Simulation summary

monoclinic LaY2ScS4 in P2/m, No. 10 / DFT-r2SCAN / average Bader volume of La: 21.2 Å³ / average Bader volume of Y: 15.4 Å³ / average Bader volume of Sc: 12.1 Å³ / average Bader volume of S: 26.9 Å³
monoclinic PbBi2F8 in C2/m, No. 12 / DFT-r2SCAN / average Bader volume of Pb: 20.5 Å³ / average Bader volume of Bi: 15.9 Å³ / average Bader volume of F: 13.5 Å³
trigonal ScNi2In2 in P-3m1, No. 164 / DFT-r2SCAN / average Bader volume of Sc: 11.3 Å³ / average Bader volume of Ni: 16.8 Å³ / average Bader volume of In: 21.4 Å³
orthorhombic Pb2NpO5 in Immm, No. 71 / r2SCAN+U / average Bader volume of Pb: 22.2 Å³ / average Bader volume of Np: 14.1 Å³ / average Bader volume of O: 14.6 Å³
KAgThCl6 in P-31c / r2SCAN+rVV10 / average Bader volume of K: 21.4 Å³ / average Bader volume of Ag: 19.4 Å³ / average Bader volume of Th: 20.1 Å³ / average Bader volume of Cl: 35.2 Å³
monoclinic Rb2SrUS4 in P2/m, No. 10 / r2SCAN+rVV10 / average Bader volume of Rb: 28.4 Å³ / average Bader volume of Sr: 18.7 Å³ / average Bader volume of U: 20.4 Å³ / average Bader volume of S: 34.5 Å³
monoclinic SrCrF5 in C2/c, No. 15 / r2SCAN+U / average Bader volume of Sr: 16.8 Å³ / average Bader volume of Cr: 7.6 Å³ / average Bader volume of F: 16.5 Å³
CuAgZn2 in P4/mmm / DFT-r2SCAN / average Bader volume of Cu: 13.4 Å³ / average Bader volume of Ag: 17.0 Å³ / average Bader volume of Zn: 12.9 Å³